* I41/amd ZrSiO4(110) on P63mc MoN(11-20): r2SCAN+rVV10 (remark: an idealized interface; this method failed its lab check) relaxed-ion inverse interface capacitance 1.2 m²/F, ΔEOT in the static (relaxed-ion) limit 0.4 Å
* Cu3PSe4(010)/SnS(100) stack: r2SCAN+rVV10 ideal work of separation (W_sep) 0.32 J m-2, smallest cross-interface atomic separation 2.74 Å, interface dipole 0.25 eV
* SrS(100)/Tl2O(0001) heterojunction: r2SCAN+rVV10 with HSE06 band edges ΔEv (SrS relative to Tl2O) -0.21 eV, ΔEc (SrS relative to Tl2O) 2.24 eV
* Fm-3m Ag(110) on P-1 HfZrO4(101) [baddeleyite (-101)]: r2SCAN+rVV10 smallest cross-interface atomic separation 2.27 Å, interface dipole 0.40 eV
* Lu5Si3/Si(111) Schottky contact, with Zr segregated at the interface: r²SCAN interface energy E_int 0.36 J m-2
* NbAl3/Ge(110) Schottky contact: r2SCAN with HSE06 band edges (remark: this method failed its lab check) Schottky barrier to the conduction band 0.48 eV, Schottky barrier to the valence band 0.18 eV
* IrAs3(110)/TiPtGe(110) heterojunction: r2SCAN+rVV10 with HSE06 band edges ΔEv (IrAs3 relative to TiPtGe) 0.78 eV, ΔEc (IrAs3 relative to TiPtGe) 0.00 eV
* Nb3Au(100)/YSe(100) stack: r2SCAN+rVV10 ideal work of separation (W_sep) 2.03 J m-2, smallest cross-interface atomic separation 2.76 Å, contact potential difference 1.85 eV
* SrCaGe(001)/Nb2O5(100) heterojunction: r2SCAN+rVV10 with HSE06 band edges ΔEv (SrCaGe relative to Nb2O5) 3.63 eV, ΔEc (SrCaGe relative to Nb2O5) 0.38 eV
* ScAu on InAlP2(110): r2SCAN with HSE06 band edges (remark: this method failed its lab check) Schottky barrier to the conduction band 0.98 eV, Schottky barrier to the valence band 1.25 eV
* a-SiO2/mostly crystalline HfO2 interface with a 75/25 Zr/P mixed-oxide layer: r2SCAN with HSE06's opening (remark: a learned potential made the glass) calculated VBM-to-CBM gap of the slab 5.019 eV
* Si3Ge(112) [diamond structure (110)]/ZnAl2O4(110) stack: r2SCAN+rVV10 ideal work of separation (W_sep) 1.59 J m-2, smallest cross-interface atomic separation 1.74 Å, interface dipole 0.45 eV
* R-3 ZnPdF6(01-12) on R-3 CaMgC2O6(10-11): r2SCAN+rVV10 ideal work of separation (W_sep) 0.68 J m-2, smallest cross-interface atomic separation 1.96 Å, interface dipole 1.59 eV
* Ni5Ga3/AlGaN2(10-10) Schottky contact: r²SCAN interface energy E_int 1.73 J m-2
* In(101) on N-terminated ε-TaN-structured TaN(11−21): r2SCAN+rVV10 separation work 1.42 J m-2, work of adhesion (capped at twice the metal surface energy) 1.03 J m-2, contact angle (CA) 0 deg, equilibrium interfacial distance d0 1.88 Å
* a-Ba0.6Y0.4O1.2/SiGe3: r²SCAN (remark: a learned potential made the glass; this method failed its lab check) mass density of the insulator 4.873 g/cm³, high-frequency dielectric constant of the insulator 3.499